Computed values

According to r2SCAN meta-GGA, trigonal Nd2O2(CN2) (P-3m1) (at 300 kelvin) has a phonon frequency at which cumulative κ_lat reaches 50% of the total of 72 cm⁻¹ and a phonon frequency at which cumulative κ_lat reaches 90% of the total of 157 cm⁻¹. According to r2SCAN+rVV10, triclinic Cs2Hg3Ge2S8 (P-1) has an average on-site IFC (Cs) of 24 N/m, an average on-site IFC (Hg) of 107 N/m, an average on-site IFC (Ge) of 262 N/m and an average on-site IFC (S) of 127 N/m.